DFT results

* the reaction Rh(hfac)(CO)2* + O* → Rh(CO)2* + CF3C(O)2CHC(CF3)O* on Rh(211) precovered with 5.6 O per nm², 1.78 nm² cell, hfac: hexafluoroacetylacetonate: rev-vdW-DF2 (remark: the barrier may be too low, as DFT didn't follow the whole path; DFT didn't follow the whole path) d(Rh–O) at the transition state for the bond being cleaved 2.16 Å, length of the forming C-O bond in the transition state 2.07 Å, rigid-slab imaginary frequency at the first-order saddle point, given as a positive number 194 cm-1, q_Bader(ads) at the TS -1.28 e, ZPE difference between transition state and initial state -0.05 eV